DFT results

| Formula | Space group | Case | Functional | Remark | Result |
|---|---|---|---|---|---|
| Al3Sc | Pm-3m | interstitial F, another low site, F next to 2 Al, 1.48 Å from the nearest ideal Al site | DFT (r2SCAN) | not checked against measurements | energy relative to the most stable r2SCAN site (F with 3 Al and 1 Sc neighbors) excluding zero-point energy 0.10 eV |
| Ti2AlC | P63/mmc | interstitial H, another low site, H next to 3 Ti and 3 Al and 1 C, 2.07 Å from the nearest ideal Ti site | RPBE on rescaled r²SCAN geometries | not checked against measurements | energy relative to the most stable r2SCAN site (H with 1 Al and 3 Ti neighbors) excluding zero-point energy 0.15 eV |
| CuAl2 | I4/mcm | interstitial H, another low site, H next to 2 Al, 1.40 Å from the nearest ideal Al site | PBEsol on rescaled r²SCAN geometries | not checked against measurements | relative energy E_rel with respect to the site most favoured by r2SCAN (H with 2 neighbouring Al, no zero-point correction) -0.02 eV |
| Al2Pt | No. 225 | interstitial chlorine atom, another low-energy configuration, substitutional Cl on the Al sublattice with the ejected Al left off-lattice, Cl with 4 Pt and 4 Al neighbors and 0.41 Å from the closest Al site of the perfect crystal | RPBE on rescaled r²SCAN geometries | not checked against measurements; a lower, broken-up form of the interstitial isn't counted | ΔE without ZPE vs. the lowest-energy r2SCAN site (Cl next to 3 Pt and 4 Al, host Al off-lattice) 0.03 eV |
| Al2Au | No. 225 | interstitial chlorine atom, competing low-energy geometry with off-lattice host Al, Cl coordination: 2 Al + 2 Au, d(Cl–nearest ideal Al site) = 1.67 Å | DFT (r2SCAN) | not checked against measurements | ΔE without ZPE vs. the lowest-energy r2SCAN site (Cl next to 4 Al and 1 Au, host Au off-lattice) 0.22 eV |
| TaN | No. 187 | interstitial carbon atom, another low-energy site, C takes the site of one N and kicks it out, C with 6 Ta neighbors and 0.03 Å from the nearest ideal N site, host N off-lattice | PBEsol on rescaled r²SCAN geometries | not checked against measurements | relative energy (above r2SCAN's most stable site, which has C next to 1 N, host N displaced off the lattice sites; without zero-point energy) -0.03 eV |
| TaSi2 | P6222 | interstitial F, another low site, F next to 2 Si and 1 Ta, 1.16 Å from the nearest ideal Si site | DFT (r2SCAN) | not checked against measurements | energy relative to the most stable r2SCAN site (F with 1 Si and 2 Ta neighbors) excluding zero-point energy 0.16 eV |
| Ti2AlN | P63/mmc | interstitial H, another low site, H next to 3 Ti and 3 Al and 1 N, 2.03 Å from the nearest ideal Ti site | DFT (r2SCAN) | not checked against measurements | energy relative to the most stable r2SCAN site (H with 1 Al and 3 Ti neighbors) excluding zero-point energy 0.03 eV |
| Mo3Al | Pm-3n | interstitial O, another low site, O next to 1 Al and 2 Mo, 1.41 Å from the nearest ideal Al site | r²SCAN+rVV10 on rescaled r²SCAN geometries | not checked against measurements | energy relative to the most stable r2SCAN site (O with 1 Al and 3 Mo neighbors) excluding zero-point energy 0.11 eV |
| RhSi | No. 62 | interstitial oxygen atom, additional low-energy O_i geometry, neighbours Si ×1 and Rh ×3, nearest pristine-lattice Si site at 1.20 Å | PBEsol on rescaled r²SCAN geometries | not checked against measurements | energy relative to the most stable r2SCAN site (O with 3 Si and 1 Rh neighbors) excluding zero-point energy 0.36 eV |
| Ta2N | P-31m | interstitial O, another low site, O next to 4 Ta and 3 N, 1.64 Å from the nearest ideal Ta site | PBEsol on rescaled r²SCAN geometries | not checked against measurements | energy relative to the most stable r2SCAN site (O with 6 Ta and 2 N neighbors) excluding zero-point energy 0.25 eV |
| IrSi | Pnma | interstitial H, another low site, H next to 3 Ir and 2 Si, 1.75 Å from the nearest ideal Ir site | r²SCAN+rVV10 on rescaled r²SCAN geometries | not checked against measurements | energy relative to the most stable r2SCAN site (H with 2 Ir and 2 Si neighbors) excluding zero-point energy 0.03 eV |
| Au | No. 225 | interstitial hydrogen atom, alternative low-energy site, H coordinated by 3 Au, 1.73 Å from the nearest ideal Au position | PBEsol on rescaled r²SCAN geometries | not checked against measurements | relative energy E_rel with respect to the site most favoured by r2SCAN (H with 4 neighbouring Au, no zero-point correction) 0.10 eV |
| Nb2N | P-31m | interstitial H, another low site, H next to 6 Nb and 2 N, 2.17 Å from the nearest ideal Nb site | RPBE on rescaled r²SCAN geometries | not checked against measurements | energy relative to the most stable r2SCAN site (H with 6 Nb and 2 N neighbors) excluding zero-point energy 0.04 eV |
| MoN | No. 62 | interstitial hydrogen atom, alternative low-energy site, H coordinated by 1 N, 1.08 Å from the nearest ideal N position | r²SCAN+rVV10 on rescaled r²SCAN geometries | not checked against measurements | energy relative to the most stable r2SCAN site (H with 3 Mo and 4 N neighbors) excluding zero-point energy 0.15 eV |
| AlV2C | No. 194 | interstitial hydrogen atom, a further low-energy site, H surrounded by 1 Al and 3 V, offset 1.53 Å from the closest undisplaced Al position | RPBE on rescaled r²SCAN geometries | not checked against measurements | relative energy (above r2SCAN's most stable site, which has H next to 3 V and 3 Al and 1 C; without zero-point energy) 0.06 eV |
| Ni2Si | Pnma | interstitial H, another low site, H next to 3 Ni and 2 Si, 1.58 Å from the nearest ideal Ni site | r²SCAN+rVV10 on rescaled r²SCAN geometries | not checked against measurements | energy relative to the most stable r2SCAN site (H with 5 Ni and 1 Si neighbors) excluding zero-point energy 0.25 eV |